According to PET-MAD-S 1.6 (machine-learned potential), C2 Hf1 Mo1 W1 (R3m) has a formation energy per atom of -0.29 eV atom⁻¹.